Calculated properties

| formula | symmetry | case | method | remark | result |
|---|---|---|---|---|---|
| cubic gallium(III) antimonide | F-43m | Ga PKA, primary knock-on atom with 4 bonds to Sb, initial kinetic energy 11.9 eV, directed along [1 1 0.17], 28° from head-on with a bonded neighbor, aimed 0.5 Å wide of the Ga atom 4.3 Å ahead, one 144-atom simulation at 0 K | r2SCAN molecular dynamics | - | recoil atom kinetic energy after 57.33 fs 4.24 eV; recoil atom kinetic energy after 89.05 fs 2.92 eV; recoil atom kinetic energy after 132.29 fs 0.59 eV; recoil atom kinetic energy after 199.79 fs 0.21 eV; recoil atom kinetic energy after 289.79 fs 0.30 eV; recoil atom kinetic energy after 439.79 fs 0.00 eV |
| hexagonal gallium mononitride | P63mc | N PKA, one trajectory in a 192-atom wurtzite supercell at 0 K, primary knock-on atom bound to 4 Ga and given 15.7 eV of kinetic energy, impulse approx. 3° from [11-20] and 38° from aiming at a bonded neighbour, launch line offset 0.2 Å from the N atom 3.2 Å ahead | r2SCAN molecular dynamics | - | recoil atom kinetic energy after 26.91 fs 2.44 eV; recoil atom kinetic energy after 38.41 fs 1.29 eV; recoil atom kinetic energy after 59.07 fs 0.02 eV; recoil atom kinetic energy after 88.78 fs 0.45 eV; recoil atom kinetic energy after 130.89 fs 0.70 eV; recoil atom kinetic energy after 195.81 fs 0.16 eV |
| GaP | F-43m | recoiling Ga atom, bonded to 4 P, 144-atom cell at 0 K, kicked about 3° off [-1-1-1], 68° from pointing at a bonded neighbour, on a line that passes 2.1 Å from the P atom 4.0 Å ahead, one trajectory after a recoil of 9.95 eV | r2SCAN molecular dynamics | - | recoil atom kinetic energy after 5.15 fs 9.66 eV; recoil atom kinetic energy after 9.52 fs 9.16 eV; recoil atom kinetic energy after 11.76 fs 8.89 eV; recoil atom kinetic energy after 18.68 fs 8.04 eV; recoil atom kinetic energy after 25.96 fs 7.15 eV; recoil atom kinetic energy after 39.29 fs 5.37 eV |
| ordered In0.5Ga0.5As | - | As PKA, CuAu-type ordered zinc blende, 2 Ga + 2 In nearest neighbours, 144-atom supercell, 0 K, PKA ≈3° from [-1-1-1] and 2° from the nearest bond, impact parameter 0.1 Å to the In atom 2.6 Å ahead along the path, single trajectory at E_PKA = 11.9 eV | r2SCAN molecular dynamics | - | recoil atom kinetic energy after 62.01 fs 2.08 eV; recoil atom kinetic energy after 91.34 fs 0.99 eV; recoil atom kinetic energy after 134.36 fs 0.41 eV; recoil atom kinetic energy after 201.86 fs 0.02 eV; recoil atom kinetic energy after 306.86 fs 0.42 eV; recoil atom kinetic energy after 451.32 fs 0.04 eV |
| diantimony tritelluride | - | Sb PKA, tetradymite structure, PKA bonded to 6 Te, 140-atom supercell at 0 K, r2SCAN+rVV10 lattice, recoil along [-1 0.13 0.87 0.07], 18° from the nearest bond direction, impact parameter 0.9 Å with the Te atom 2.8 Å ahead, single trajectory at 32.6 eV recoil energy | r2SCAN molecular dynamics | - | recoil atom kinetic energy after 7.58 fs 31.59 eV; recoil atom kinetic energy after 10.78 fs 29.97 eV; recoil atom kinetic energy after 15.81 fs 24.51 eV; recoil atom kinetic energy after 23.96 fs 11.62 eV; recoil atom kinetic energy after 33.9 fs 8.10 eV; recoil atom kinetic energy after 50.28 fs 6.06 eV |
| indium gallium zinc oxide | - | O PKA, layered, Ga/Zn-ordered, axes b < a < c, PKA bonded to 1 Ga and 3 In, 182-atom supercell, 0 K, recoil ~3° off [001], 56° from the closest bond direction, impact parameter 1.7 Å to the O atom 4.5 Å ahead, single trajectory, recoil energy 15.7 eV | r2SCAN molecular dynamics | may be off, as a trajectory didn't conserve energy well | recoil atom kinetic energy after 27.37 fs 2.98 eV; recoil atom kinetic energy after 43.29 fs 0.70 eV; recoil atom kinetic energy after 63.42 fs 0.14 eV; recoil atom kinetic energy after 94.01 fs 0.02 eV; recoil atom kinetic energy after 139.01 fs 0.04 eV; recoil atom kinetic energy after 210.26 fs 0.00 eV |
| moly disulfide | - | Mo PKA, 2H, bonded to 6 S, 150 atoms at 0 K, r2SCAN+rVV10 lattice, kick [-1 0.52 0.48 0.11], 36° off bond, 0.9 Å impact parameter with the Mo atom 3.0 Å ahead, one run after a 32.6 eV kick | r2SCAN molecular dynamics | - | recoil atom kinetic energy after 6.96 fs 28.66 eV; recoil atom kinetic energy after 9.97 fs 25.00 eV; recoil atom kinetic energy after 14.95 fs 18.90 eV; recoil atom kinetic energy after 20.73 fs 13.26 eV; recoil atom kinetic energy after 31.53 fs 5.45 eV; recoil atom kinetic energy after 46.99 fs 2.10 eV |